Calculated properties

We ran HSE06 on r2SCAN geometries on an O atom (bonded to 3 In and 1 Zn; 3.95 Å from the defect) at an O vacancy holding two H (charge +2; as one H on metal and a hydroxyl; the missing O was bonded to 2 In, 1 Ga and 1 Zn; nearest metals Ga at 1.9 Å, Zn at 2.4 Å, In at 2.7 Å, In at 3.0 Å and In at 3.7 Å) in amorphous In-Ga-Zn oxide (In:Ga:Zn = 3:2:1) (remark: such values missed their lab check; a learned potential made the glass) and found that its quadrupole coupling C_Q of ¹⁷O is 1.72 MHz.

We ran hybrid DFT (HSE06) on the point defect Tiᵢ in wurtzite AlN and found that its distance from the Ti atom to its nearest neighbour, N (charge +4) is 1.80 Å, its distance from the Ti atom to its nearest neighbour, N (charge +3) is 1.84 Å, its distance from the Ti atom to its nearest neighbour, N (charge +2) is 2.01 Å, its distance from the Ti atom to its nearest neighbour, N (charge +1) is 2.12 Å and its distance from the Ti atom to its nearest neighbour, N (charge 0) is 2.14 Å.

When the band of the antisymmetric C-H stretch of CH3 bonded to Si (6 modes per cell) at the reacting site after the step O-H* + SiMe3(NMe2) → O-SiMe3* + HNMe2 on HfO₂(-111) (monoclinic, hydroxylated, terminal OH 2.3/nm², bridging OH 2.3/nm²) (1.3 nm² supercell) is calculated with DFT (PBEsol) (remark: such values missed their lab check in r2SCAN+rVV10; the product may have lower forms), the harmonic wavenumber (intensity-weighted mean) is 3031 cm-1.

When CFCOH adsorbed on Rh(211) is calculated with detailed balance with unit sticking on rev-vdW-DF2 (remark: this method missed its lab check on binding energies), the log10 of the desorption rate constant in s⁻¹ (200 °C) is -30.7, the log10 of the desorption rate constant in s⁻¹ (300 °C) is -22.1 and the log10 of the desorption rate constant in s⁻¹ (400 °C) is -16.1.

When the point defect Au_Si in β-Si₃N₄ (#176) (spin magnetic moments of 0 and 1 μB in charge states -1 and -2, respectively, metastable in charge state -2) is calculated with hybrid DFT (HSE06) (remark: the spin is unsure; such energies were too low in their lab check), the vertical emission energy if radiative (electron capture at charge -1) is 2.68 eV, the vertical photoionization energy (electron release from charge -2) is 3.93 eV, the vertical emission energy if radiative (hole capture at charge -2) is 1.83 eV and the vertical photoionization energy (hole release from charge -1) is 3.08 eV.

We ran DFT (r2SCAN) on an O atom (neighbours Ga at 1.86 Å (which has 4 O), Zn at 1.97 Å (4 O), In at 2.10 Å (4 O); 3.23 Å from the defect) at an O vacancy (charge +1; the missing O was bonded to 2 In and 1 Ga; nearest metals In at 2.1 Å, In at 2.2 Å, Ga at 3.0 Å, In at 3.2 Å and Ga at 3.5 Å) in amorphous InGaZnO₄ (a-InGaZnO₄) (remark: a learned potential made the glass; it may ionize in a larger cell; this form is never the stable one in HSE06) and found that its net s spin on the atom (in its PAW sphere) is 0.005 electrons and its net p spin on the atom (in its PAW sphere) is 0.048 electrons.

We ran scalar-relativistic Hartree-Fock on the Ca + Ag system (two neutral atoms in free space) (unrestricted formalism, lowest electronic state obtained) (remark: unlike r2SCAN's) and found that its net number of unpaired spins (0.45 Å apart) is 3.

When the N + Os system (two neutral atoms in free space) (lowest-energy electronic solution found, interaction potential in units of the bare nucleus–nucleus Coulomb energy) is calculated with scalar-relativistic r2SCAN (remark: not checked against measurements), the screening function (0.5 Å apart) is 0.0519, the screening function (0.6 Å apart) is 0.0341 and the screening function (0.7 Å apart) is 0.0220.

We ran HSE06 ΔSCF on a Si atom (bonded to 4 O at 1.58 to 1.69 Å; 2.9 Å into the amorphous Al2SiO5 from the interface at the N face (000-1) of GaN) in a stack of Al2SiO5 on GaN(0001) (remark: atoms' shifts narrowly missed their lab check; one small model of the interface; the frozen core made Si's shifts 12% too large in test molecules) and found that its core-level Si 2p binding-energy shift (relative to the mean line inside the amorphous Al2SiO5) is 0.39 eV.

When an In atom (bonded to 5 O at 2.09 to 2.32 Å) in amorphous In₂O₃ (a-In₂O₃) (defect-free, melt-quenched sample 2) is calculated with r2SCAN with semicore states (remark: such values missed their lab check, which had only other elements; a learned potential made the glass), the quadrupole coupling C_Q of ¹¹⁵In is 280 MHz.

We ran r2SCAN-D4//ωB97X-D3(BJ) on the gas-phase dissociative ionization e⁻ + Zr(OH) → Zr⁺ + OH + 2 e⁻ (remark: not checked against measurements; an atom's spin-orbit lowering may be too small) and found that its thermochemical threshold energy at 0 K is 11.54 eV.

We ran r2SCAN+rVV10//rev-vdW-DF2 on the reaction Ru(acac)2(CO)* → Ru(acac)2* + CO* on Ru(10-11) (acac: acetylacetonate) (remark: the same calculation in rev-vdW-DF2 missed its lab check; an earlier saddle may be higher; no saddle was found on the path) and found that its energy of the proposed path's top above the adsorbed reactant is 0.35 eV.